r2SCAN+rVV10 gives La$_2$ThBe$_3$Si$_3$ [P6$_3$/mmc] an E$_f$ of -0.64 eV per atom.

r2SCAN+rVV10 gives Sr$_3$PbSe [P4/mmm] an E$_f$ of -1.15 eV per atom.

GGA-PBEsol gives MgHfRh2 [Fm-3m] an E$_f$ of -0.82 eV per atom.

r2SCAN+rVV10 gives RbFeSe$_2$ [I$\bar{4}$m2] an E$_f$ of -0.85 eV per atom.

r2SCAN+rVV10 predicts that YTl$_6$H [P4/nmm] has an E$_f$ of -0.18 eV per atom.

GGA-PBE gives NiGaSi [F-43m] an E$_f$ of -0.34 eV per atom.

r2SCAN meta-GGA predicts that Li$_2$RhGe [F$\bar{4}$3m] has an E$_f$ of -0.52 eV per atom.

r2SCAN+rVV10 predicts that In$_2$NbS$_2$ [R3m] has an E$_f$ of -0.85 eV per atom.

r2SCAN meta-GGA predicts that SrGa$_2$Te$_4$ [I422] has an E$_f$ of -0.88 eV per atom.

r2SCAN meta-GGA gives ordered Mg$_{1.5}$Hg$_{0.5}$Pt [P4/mmm] an E$_f$ of -0.68 eV per atom.

r2SCAN+rVV10 gives LiBiNb$_2$S$_4$ [R$\bar{3}$m] an E$_f$ of -1.25 eV per atom.

r2SCAN meta-GGA predicts that NaThMnH$_6$ [F$\bar{4}$3m] has an E$_f$ of -0.45 eV per atom.